Within DFT-PBE, a Fe-for-Ga substitution (site 3 of 3) in Ga5AlAs3Sb3 [R3] (1 in 10) (remark: doubtful: it includes the strain energy of another functional's geometry) is found to have an energy of substitution of 1.84 eV. Within DFT (r2SCAN), a B-for-C substitution (site 3 of 3) in Nb2Si3C5 [Imm2] (4% B) (remark: doubtful: the cells may differ in a second way, such as a distortion that only some of them made, so their differences needn't come from the stated change) is found to have an electronic density of states near the Fermi level (within about 0.4 eV) of 0.348 states/eV per atom. Within DFT-PBEsol, MnP-type NiSi [Pnma] is found to have an electronic density of states near the Fermi level (within about 0.2 eV) of 0.256 states/eV per atom. Neutral antisite Se on the S sublattice (site 3 of 4) in HfSSe [Pm] (24-atom cell, from the pure elements) was studied in PET-OMat-S+D3(BJ) (machine-learned potential), where its energy of formation equals 0.57 eV. A neutral C vacancy in ZrTaC2 [R-3m] (28-atom cell, from the pure elements) was studied in DFT-PBEsol, where its energy of formation equals 0.75 eV. Within PET-OMAD-S (machine-learned potential), RuIn3 [P42/mnm] is found to have a volume of 22.0 Å^3/atom. The (11-20) surface of ZnGeN2 [R3m] (4.8 Å film) was studied in r2SCANh, where its conduction band minimum below the vacuum level equals 4.82 eV. ferroelectric LiNbO3 (11-20) [R3c] (10.4 Å film) was studied in DFT-PBE, where its surface energy per unit area equals 0.91 J/m^2. The neutral O vacancy in TiSiO4 [F-43m] (24-atom cell, from the pure elements) was studied in SevenNet-l3i5 (machine-learned potential), where its energy of formation equals 5.76 eV. B20 MnSi (001) (9.0 Å film) was studied in DFT-PBE, where its E_vac − E_F equals 4.27 eV. Within DFT-PBEsol, neutral antisite Zn on the Cd sublattice in MgCdZnO3 [P21] (24-atom cell) is found to have a theoretical largest energy gap near the Fermi level of 0.974 eV and a theoretical energy separation between the highest filled and lowest empty states of 0.974 eV. The (11-20) surface of AlBN2 [P3m1] (7.1 Å film) was studied in PBEsol+D3(BJ) (remark: doubtful: it includes the strain energy of another functional's geometry), where its surface energy per unit area equals 1.56 J/m^2.